crystal & space group & functional & remark & effective mass of electrons [m0] \\
\hline
ZnN$_6$ & C2 & DFT-PBEsol & doubtful & 1.35 \\